{"compound": "C4H10", "space_group": "P2_1/c", "system": "pressure: 4 GPa", "method": "HSE06+D3", "longest distance from H to its first shell of neighbours [Å]": 1.093, "change in volume [%]": -21.18}
{"compound": "C28H24N2O4S4", "space_group": "P-1", "system": "pressure: 1 GPa", "method": "r2SCAN+D3(BJ)", "longest distance from H to its first shell of neighbours [Å]": 1.095, "change in volume [%]": -5.959}
{"compound": "C10H4Br2N4S4", "space_group": "P2_1/c", "system": "pressure: 1 GPa", "method": "r2SCAN+D3(BJ)", "longest distance from H to its first shell of neighbours [Å]": 1.081, "change in volume [%]": -6.588}
{"compound": "C3HClTe3", "space_group": "P2_1/c", "system": "pressure: 4 GPa", "method": "r2SCAN+D3(BJ)", "longest distance from H to its first shell of neighbours [Å]": 1.081, "change in volume [%]": -16.04}
{"compound": "C20H14N2S6", "space_group": "P21/c", "system": "at 3 GPa", "method": "r2SCAN+D3(BJ)", "longest distance from H to its first shell of neighbours [Å]": 1.086, "change in volume [%]": -12.69}
{"compound": "C22H8S6", "space_group": "P-1", "system": "pressure: 1 GPa", "method": "r2SCAN+D3(BJ)", "longest distance from H to its first shell of neighbours [Å]": 1.082, "change in volume [%]": -6.069}
{"compound": "C18H16S2", "space_group": "P2_1/c", "system": "pressure: 1.5 GPa", "method": "r2SCAN+D3(BJ)", "longest distance from H to its first shell of neighbours [Å]": 1.097}
{"compound": "alpha-tetrathiafulvalene (C6H4S4)", "system": "under biaxial strain of +0.5% in the (001) plane", "method": "r2SCAN+D3(BJ)", "longest distance from H to its first shell of neighbours [Å]": 1.081}
{"compound": "C8H6N2O2Te4", "space_group": "P-1", "system": "under biaxial strain of +2% in the (010) plane", "method": "r2SCAN+D3(BJ)", "longest distance from H to its first shell of neighbours [Å]": 1.091}
{"compound": "Sn2H2Cl4", "space_group": "P21/c", "system": "at 2 GPa", "method": "r2SCAN+rVV10", "longest distance from H to its first shell of neighbours [Å]": 1.692, "change in volume [%]": -12.34}
{"compound": "C10H6Cl2AuI4N2", "space_group": "P-1", "system": "under biaxial strain of -1% in the (001) plane", "method": "r2SCAN+D3(BJ)", "longest distance from H to its first shell of neighbours [Å]": 1.082, "strain normal to the (001) plane [%]": 1.792}